{"compound": "Im-3m Cs(110) on a F-43m ZnS(110) substrate", "method": "r2SCAN+rVV10", "remark": "this method failed a lab check: work of separation", "ideal work of separation [J/m²]": 0.709}
{"compound": "Cmcm TaB(001) on a Cmcm VB(010) substrate", "method": "r2SCAN+rVV10", "ideal work of separation [J/m²]": 5.48, "shortest distance across the interface [Å]": 2.13, "contact potential [eV]": -0.236}
{"compound": "Fm-3m Au(111) on R-3m CuInO2(01-12)", "method": "r2SCAN+rVV10", "remark": "this method failed a lab check: work of separation", "ideal work of separation [J/m²]": 1.23}
{"compound": "Fm-3m NaCl(100) on an I4/mmm Sm2O2Te(103) substrate, coincidence cell 2", "method": "r2SCAN+rVV10", "ideal work of separation [J/m²]": 0.574, "shortest distance across the interface [Å]": 2.28, "interface dipole [eV]": -0.783}
{"compound": "Fm-3m LiCl(100) on a P-3m1 MgBe2N2(0001) substrate", "method": "r2SCAN+rVV10", "ideal work of separation [J/m²]": 0.289, "shortest distance across the interface [Å]": 2.79, "interface dipole [eV]": -0.214}
{"compound": "Fm-3m BaF2(111) on a P-3m1 SnSe2(0001) substrate", "method": "r2SCAN+rVV10", "ideal work of separation [J/m²]": 0.232, "shortest distance across the interface [Å]": 3.07, "interface dipole [eV]": -0.139}
{"compound": "Pna21 MgGeN2(010) on a 4H SiC(11-20) substrate", "method": "r2SCAN+rVV10", "ideal work of separation [J/m²]": 4.52, "shortest distance across the interface [Å]": 1.74, "interface dipole [eV]": -1.87}
{"compound": "Pm-3m SrTiO3(100) on a F-43m BeSe(110) substrate", "method": "r2SCAN+rVV10", "ideal work of separation [J/m²]": 0.547, "shortest distance across the interface [Å]": 1.50, "interface dipole [eV]": -0.708}
{"compound": "Fm-3m Ag(100) on a P-6m2 NbN(10-10) substrate", "method": "r2SCAN+rVV10", "ideal work of separation [J/m²]": 1.86, "shortest distance across the interface [Å]": 2.26, "contact potential [eV]": -1.36}
{"compound": "Fm-3m HfO2(111) on Fm-3m ZrO2(111)", "method": "r2SCAN+rVV10", "ideal work of separation [J/m²]": 2.68, "shortest distance across the interface [Å]": 2.17, "interface dipole [eV]": 0.209}
{"compound": "P63/mmc Hf(10-11) on a P63/mmc PtSb(10-11) substrate, coincidence cell 3", "method": "r2SCAN+rVV10", "ideal work of separation [J/m²]": 3.92, "shortest distance across the interface [Å]": 2.61, "contact potential [eV]": -1.00}
{"compound": "Fm-3m CaF2(110) on a R-3c Ba3W2O9(11-23) substrate", "method": "r2SCAN+rVV10", "ideal work of separation [J/m²]": 0.773, "shortest distance across the interface [Å]": 2.17, "interface dipole [eV]": -0.970}
{"compound": "P-3m1 CaO2H2(0001) on a F-43m CdTe(111)A substrate, coincidence cell 2", "method": "r2SCAN+rVV10", "ideal work of separation [J/m²]": 0.322, "shortest distance across the interface [Å]": 2.36, "interface dipole [eV]": -1.57}
{"compound": "Fm-3m BaF2(111) on Fm-3m Mg2Si(111)", "method": "r2SCAN+rVV10", "ideal work of separation [J/m²]": 1.18, "shortest distance across the interface [Å]": 1.97, "interface dipole [eV]": -1.77}
{"compound": "Fm-3m Co(100) on a Fm-3m CaO(100) substrate", "method": "r2SCAN+rVV10", "remark": "this method failed a lab check: work of separation", "ideal work of separation [J/m²]": 1.12}
{"compound": "Fm-3m TaN(100) on a P4/mmm TiAlN2(001) [rock salt (100)] substrate", "method": "r2SCAN+rVV10", "ideal work of separation [J/m²]": 1.94, "shortest distance across the interface [Å]": 2.14, "contact potential [eV]": 1.46}
{"compound": "P63mc GaN(11-20) on an I-42d AgGaTe2(101) substrate", "method": "r2SCAN+rVV10", "ideal work of separation [J/m²]": 0.672, "shortest distance across the interface [Å]": 2.20, "interface dipole [eV]": 0.232}
{"compound": "Fm-3m CeO2(111) on Fm-3m BaF2(111)", "method": "r2SCAN+rVV10", "ideal work of separation [J/m²]": 0.461, "shortest distance across the interface [Å]": 2.30, "interface dipole [eV]": 0.850}
{"compound": "I4/mmm In(110) on Fm-3m MgO(100), fit 2", "method": "r2SCAN+rVV10", "remark": "this method failed a lab check: work of separation", "ideal work of separation [J/m²]": 0.416}
{"compound": "P42/mnm CrO2(100) on a C2/m NbSb2(20-1) substrate", "method": "r2SCAN+rVV10", "ideal work of separation [J/m²]": 1.78, "shortest distance across the interface [Å]": 1.85, "contact potential [eV]": 1.73}
{"compound": "P-3m1 SnS2(0001) on a P212121 BaGeO3(001) substrate", "method": "r2SCAN+rVV10", "ideal work of separation [J/m²]": 0.279, "shortest distance across the interface [Å]": 3.01, "interface dipole [eV]": 0.339}
{"compound": "bilayer Ca(OH)2", "method": "r2SCAN+rVV10", "W_sep [J/m²]": 0.450, "interlayer sliding stiffness [GPa/nm]": 30.6, "z_min(upper-layer nuclei) − z_max(lower-layer nuclei) [Å]": 0.557}
{"compound": "Fm-3m HfN(100) on Fm-3m SrO(100)", "method": "r2SCAN+rVV10", "remark": "this method failed a lab check: work of separation", "ideal work of separation [J/m²]": 0.700}
{"compound": "I4/mmm SnF4(001) on a F-43m InP(110) substrate, coincidence cell 2", "method": "r2SCAN+rVV10", "ideal work of separation [J/m²]": 0.408, "shortest distance across the interface [Å]": 2.33, "interface dipole [eV]": 1.59}